initially clean Ge(100)-p(2×2) (asymmetric dimers) with 15.6 F/nm² added, recoil ejection of GeF3 from the surface, 3.807 eV of recoil energy imparted along the outward normal to the entire GeF3 moiety, attached via 1 Ge–Ge bond with its Ge lying 1.12 Å beneath the topmost atom, 1.28 nm² simulation cell, 0 K, single run by r²SCAN molecular dynamics => peak restoring force F_max on GeF3 2.14 eV/Å, increase in GeF3 height at maximum force F_max 0.620 Å, θ of ejected GeF3 (from the normal, on clearing the surface) 12 °, surface-parallel component of the GeF3 translational energy at escape 0.02 eV, kinetic part of the GeF3 rovibrational energy at escape 0.07 eV, total kinetic energy of the slab atoms at the moment the GeF3 comes clear 0.19 eV